DFT results

According to PW6B95-D3(BJ)//ωB97X-D3(BJ), the gas-phase reaction Si(CH3)2(N(CH3)2)2 + Si(OH)(OSiH3)3 → Si(OH)(CH3)2(N(CH3)2) + Si(OSiH3)3(N(CH3)2) (second reactant: a molecular model of a lone silanol; surface modeled: silica) (remark: not checked against measurements) has an enthalpy of reaction at 298 K of -5.4 kJ/mol.
According to transition-state theory on r2SCAN+rVV10, the reaction GaMe3 → GaMe2* + Me* (GaMe3 = trimethylgallium) on amorphous HfO2 with 6.7 OH per nm² (1.19 nm² cell, gas at 10 Pa) (remark: this method missed its lab check on sticking probabilities; one patch of a glass that a learned potential made; with estimated vibrations) has a log10 of the forward prefactor in s⁻¹ at 250 °C, with the adsorbed state as the initial state of 12.1 and a log k (base 10, k in s⁻¹) for the surface reaction from the adsorbed state at 250 °C of 5.5.
According to PBEsol (partly with r2SCAN force constants) + T-matrix and Boltzmann transport, Cd on Si's site in 3C-SiC [F-43m] (charge -2, no free-carrier scattering) (remark: the same calculation in r2SCAN missed its lab check on dopants that give free carriers; the defect's scattering is probably a little low; may not be converged in the phonon mesh; from a small supercell, whose images affect the defect strongly) has a kL (300 K, defect conc. 1e17 cm⁻³) of 477 W/mK, a κ_lat(300 K) at a defect concentration of 1×10¹⁸ cm⁻³ of 448 W/mK, a κL at room temperature with 1 × 10¹⁹ defects/cm³ of 358 W/mK and a lattice thermal conductivity (LTC) with 1 × 10^20 defects/cm^3 at room temperature of 188 W/mK.
According to HSE06 on r2SCAN geometries, an O atom (bonded to 2 In and 1 Ga at 1.84 to 2.17 Å) in melt-quenched amorphous InGaZnO₄ (quench rate 270 K/ps) (pristine, quenched model 6) (remark: such values missed their lab check; a learned potential made the glass) has a ¹⁷O QCC (C_Q) of 5.01 MHz.
According to PBEsol on r2SCAN geometries, glide on (001) with slip vector 1/2[110] in gallium antimonide (GaSb) [F4̄3m] (interlayer distance across the slip plane: 1.53 Å) (remark: not checked against measurements) has an unstable SFE with out-of-plane relaxation only of 1323 mJ/m².
At the r2SCAN+rVV10 level, wurtzite GaN with Be on 8.33% of the cation sites and Ti on 8.33% of the cation sites (stress-free, one quasi-random Ga40Be4Ti4N48 cell, single domain) shows an e33 (clamped-ion) of -0.95 C/m2, an internal-strain contribution to the piezoelectric constant e33 of 1.73 C/m2 and a clamped-ion elastic stiffness C33 of 451 GPa.
According to harmonic transition-state theory on RPBE//rev-vdW-DF2, the reaction cyclo[CH(SiH₃)CHCHCHCH]* → (Cp)* + SiH₃* on Si-terminated CoSi₂(111) (remark: the reactant is unbound in this method, so this means little) has a base-10 logarithm of the forward reaction rate constant in s⁻¹ at 200 °C of 3.2, a base-10 logarithm of the forward reaction rate constant in s⁻¹ at 300 °C of 5.0 and a base-10 logarithm of the forward reaction rate constant in s⁻¹ at 400 °C of 6.3.
At the r2SCAN level, the 15 O atoms (those within 4 Å of the defect) at an O vacancy holding two H (charge 0; as two H on metals; the missing O was bonded to 3 Ga; nearest metals Ga at 1.9 Å, Ga at 2.0 Å, Ga at 2.4 Å, Ga at 3.3 Å and Ga at 3.4 Å) in amorphous gallium-zinc oxide (2:1 Ga:Zn) (remark: not checked against measurements; a learned potential made the glass) shows an average initial-state O 1s core-level binding energy shift relative to the same atoms in the defect-free structure of -0.04 eV.
According to LAK ΔSCF on r2SCAN geometries, an O atom (bonded to 2 Hf at 2.13 to 2.18 Å and 2 Zr at 2.25 to 2.30 Å; 4.1 Å into the orthorhombic Hf0.5Zr0.5O2 from the electrode's outer plane that the polarization points towards) in a stack of orthorhombic Hf0.5Zr0.5O2 between W(001) electrodes with 6.0 more O per nm² (remark: atoms' shifts narrowly missed their lab check; one small model of the interface; the stack has a lower, rebuilt form; the shift's zero is unsure by a few tenths of an eV) has an O 1s core-level shift (CLS) from the BE averaged over sites in orthorhombic Hf₀.₅Zr₀.₅O₂ between 3 and 5.5 Å from the metal of -0.03 eV.
According to transition-state theory on RPBE//r2SCAN+rVV10, the reaction H* + H* → H2(g) (recombinative desorption) at two bonded surface atoms (Si-H and Ge-H) on H-passivated Si(110) (A = 1.25 nm² per surface cell) (remark: r2SCAN+rVV10 missed its lab check on barriers; a higher saddle may lie on the way; other bonds change too; the surface rearranged as it relaxed) has a log10 of the rate coefficient for crossing the barrier, in s⁻¹, at 400 °C of -2.6, a log10 of the rate coefficient for crossing the barrier, in s⁻¹, at 600 °C of 1.2, a log10 of the rate coefficient for crossing the barrier, in s⁻¹, at 800 °C of 3.5 and a log10 of the rate coefficient for crossing the barrier, in s⁻¹, at 1000 °C of 5.1.
According to RPBE//rev-vdW-DF2, an adlayer of atomic Si on Ni(111) (0.85 nm² cell) (remark: not checked against measurements; at best metastable in rev-vdW-DF2) has an average formation energy per adsorbate at a coverage of 15.3 nm⁻², relative to gas-phase SiH₄ and H₂ of -0.48 eV and an average formation energy per adsorbate at a coverage of 16.5 nm⁻², relative to gas-phase SiH₄ and H₂ of -0.41 eV.
According to r2SCAN+rVV10, the band of the bend of SiH bonded to three Si (2 modes per cell) at the reacting site after the step GeH4(g) → GeH3* + H* (at neighbouring atoms of two dimers in one row (bare Si and bare Ge)) on clean Si(001)-(2×1) surface (in-plane cell area of 2.4 nm²) (remark: not checked against measurements; this method's intensities are noisy on Si and Ge, and weak ones by twofold or more; the product may have lower forms) has an IR intensity per cell from the dynamic dipole normal to the surface of 0.0 km/mol.
According to r2SCAN+rVV10, a rutile TiO₂ supercell (16 formula units) with 1 La and 1 Ta substituting for Ti atoms (most favorable arrangement found, P1 symmetry, no external stress) (remark: not checked against measurements; the rutile cell is partly reconstructed; the rutile cell can't hold a distortion that may lower it) has a CN_eff(Ta) of 5.9, a Δr_max(Ta) from the ideal site of 0.13 Å, a mean La–X distance (X = bonded atom) of 2.311 Å, a shortest nearest-neighbour bond length at La sites of 2.247 Å, a CN_eff(La) of 6.1 and a Δr_max(La) from the ideal site of 0.38 Å.
At the one-shot HSE06 on r2SCAN+rVV10 orbitals and geometries level, a free-standing (010) film of 6 cation layers cut from non-polar orthorhombic (Pbcn) Hf0.5Zr0.5O2 (indexed on a 4.9 × 5.7 × 5.2 Å cell, Hf and Zr in alternate planes, with 1 H2O taken up on each face per 26 Å² cell) (remark: this method missed its lab check; it may have no barrier to the lower form; sensitive to the arrangement of H; only metastable; the k-mesh can miss a band edge) shows an E_vac − E_VBM(bulk) on the side with the higher vacuum level of 8.63 eV and an IE from the bulk valence band edge (lower-E_vac face) of 8.23 eV.
At the r2SCAN ΔSCF level, the S–Na complex (S_O–Naᵢ) in quartz (SiO₂) [P3₂21] (charge -1, atom: Na with 7 O at 2.29 to 2.96 Å, 1 S at 2.54 Å and 2 Si at 2.94 to 2.96 Å, part of the defect) (remark: such values missed their lab check, which had only other elements) shows a Na 1s XPS chemical shift vs. interstitial Na (q = +1) of -2.18 eV, an initial-state Na 1s binding-energy shift with respect to the Na interstitial with charge +1 of -1.92 eV and a Na 1s XPS shift due to final-state effects (referenced to interstitial sodium in the +1 charge state) of -0.26 eV.
At the PBEsol ΔSCF on r2SCAN+rVV10 geometries level, a surface Mo atom (bonded to H and 10 Mo; level with the adsorbate-free surface's top heavy atom; one of 3 alike) beside the adsorbed product of the step OH* → O* + H* (earlier: OH is adsorbed alone) on clean Mo(110) surface (at a coverage of 0.89/nm²) (remark: the product may have lower forms) shows a Mo 3d5/2 core-level binding energy relative to EF (calibrated against one experimental peak) of 227.66 eV and a Mo 3d5/2 core-level shift with respect to the substrate line of -0.24 eV.
At the rev-vdW-DF2 level, CHCHCCHCHC on the silicon-terminated (021) surface of C49-phase TiSi₂ (lattice parameters a < c < b) (remark: the surface itself rearranges) shows a shortest C-Si distance (adsorbate C, surface Si) of 1.85 Å, a shortest C-Ti distance (adsorbate C, surface Ti) of 2.30 Å and a d_max(C-C) within the adsorbate of 1.47 Å.
According to r2SCAN ΔSCF, an O atom (bonded to 3 Hf at 2.09 to 2.15 Å; 4.3 Å into the amorphous HfO2 from the electrode's outer plane) in a stack of amorphous HfO2 between TaN(001) electrodes with 4.8 more O per nm² (remark: atoms' shifts narrowly missed their lab check; one small model of the interface; the stack has a lower, rebuilt form; the shift's zero is unsure by a few tenths of an eV) has an O 1s CLS vs. mean BE in a-HfO₂ at 3–5.5 Å from the metal of -0.27 eV.
According to PBE0-D3(BJ)/SMD//B3LYP-D4, the aqueous cleavage of the Hf-O bond of Hf(OH)3-OHf(OH)3 (a cluster model of HfO2) by oxalic acid (extra explicit waters: 3, etchant: 1 M, path: new group binds to the metal first) (remark: this method missed its lab check; no saddle was found, so a constrained structure stands in for it; includes the metal's uptake of water; the metal may hold too few waters; forms with a further bridge, which can be much lower, were left out) has a free energy at 25 °C of the third activated complex (cleavage of the Hf-O bond) with the separated reactants taken as zero of -80.6 kJ/mol.
At the ωB97M-V/C-PCM//B3LYP-D4 level, Si–N bond cleavage by aqueous OH⁻ in the silicon nitride cluster model Si(NH₂)₃-NH₂ (3 extra explicit H2O, [etchant] = 1 M, associative pathway) (remark: this method missed its lab check; the change with temperature is unreliable; ωB97M-V's Si-N barriers are far below those from measured etch rates) shows a log10 of the reaction rate per bond in 1/s from the Eyring equation at 80 °C with 1 M etchant of 0.4.
According to r2SCAN ΔSCF on r2SCAN+rVV10 geometries, a Si atom (bonded to 3 Cl and Si; one of 2 alike) of gaseous hexachlorodisilane (Si2Cl6) (single molecule in vacuum) has a Si 2p3/2 binding energy (referenced to the vacuum level, calibrated to one measured line) of 109.18 eV, a ΔBE(Si 2p3/2) vs. gas-phase SiH₄ (reference Si bonded to 4 H) of 2.08 eV, an initial-state part of BE(Si 2p3/2) − BE(2p3/2 of Si bonded to 4 H in SiH₄ gas) of 3.13 eV and a screening term in ΔEB(Si 2p3/2) relative to Si bound to 4 H in SiH₄(g) of -1.05 eV.
At the r2SCAN+rVV10 level, EtI adsorbed on amorphous Si3N4 with 4.3 NH2 and 4.3 NH per nm² (non-dissociative adsorption, θ = 0.86 nm⁻²) (remark: one small patch, and a learned potential made the glass; the surface is metastable, as it has a lower form) shows a total Bader charge summed over the adsorbate atoms, net of nuclear charge of 0.00 e and a vacuum energy level shift on adsorption of 0.27 eV.
At the r2SCAN+rVV10 level, magnesium and zirconium co-doped GaN, hexagonal BN-like polymorph with planarity enforced, 16.7% and 16.7% of cation sites respectively (fully relaxed, single Ga₃₂Mg₈Zr₈N₄₈ SQS) shows a V/N_cation of 23.45 Å³ and a c/a of 1.341.
At the PBEsol level, polar orthorhombic (Pca21) Hf0.5Zr0.5O2 with Ge on 6.25% of the cation sites ((001) film at -3% biaxial strain, one quasi-random Hf15Zr15Ge2O64 cell, uniform polarization reversal with the polar and spacer layers swapping roles) (remark: not checked against measurements) shows a polarization switching barrier of 55.8 meV per formula unit, an E_reversed − E_initial (dopants fixed in place) of 1.5 meV per formula unit and a c-axis spontaneous polarization, half the polarization change on switching of 57.5 μC/cm2.